| Formula | Space group | Functional | Remark | Hole conductivity effective mass (directional harmonic mean) [m_e] |
|---|---|---|---|---|
| C4H8N10O8 | P-1 | rVV10 | doubtful | 5.136 |